Computed values

r2SCAN on HSE06 geometries gives a N-site vacancy (V_N) in β-Si3N4 (P63/m, hexagonal) (charge 0, spin 1/2, on the N site with 3 Si at a mean 1.73 Å, about Cs symmetry, nucleus: N with 3 Si at 1.72 to 1.75 Å, 4.59 Å from the atom with the most spin) (remark: in a test radical the isotropic part was over 25% off the all-electron value) an isotropic hyperfine parameter A_iso of ¹⁴N of 22.0 MHz and a dipolar hyperfine coupling T of ¹⁴N (A∥ = A_iso + 2T) of 3.07 MHz.